First-principles data

With PBEsol, we obtain for Bi2 Cd3 K2 Na2 Sb2 Zn1 (Cm) a ΔE_mix vs. P3m1 KNaCd2BiSb and P3m1 KNaZn2BiSb of 4.362 meV/atom.